First-principles data

According to hybrid DFT (HSE06), Zr on Hf's site next to interstitial N in monoclinic HfO2 (P21/c) (charge +2, spin 1/2, about C1 symmetry, nucleus: O with 1 N at 1.35 Å and 3 Hf at 2.21 to 2.43 Å, 1.35 Å from the atom with the most spin) has a ¹⁷O A-tensor eigenvalue of smallest magnitude of 8.07 MHz, a ¹⁷O A-tensor eigenvalue of intermediate magnitude of 10.5 MHz, a ¹⁷O principal hyperfine coupling constant (largest in magnitude) of -70.0 MHz and a core contribution to the ¹⁷O Fermi contact term of 19.6 MHz.
According to hybrid DFT (HSE06), La on Al's site next to interstitial Cu in α-Al2O3 (R-3c) (charge +3, spin 1, about C1 symmetry, nucleus: O with 4 Al at 1.89 to 2.16 Å and 1 Cu at 1.93 Å, 1.93 Å from the atom with the most spin) has a ¹⁷O A-tensor eigenvalue of smallest magnitude of -4.40 MHz, a ¹⁷O A-tensor eigenvalue of intermediate magnitude of -4.49 MHz, a ¹⁷O principal hyperfine coupling constant (largest in magnitude) of -45.7 MHz and a core contribution to the ¹⁷O Fermi contact term of 10.7 MHz.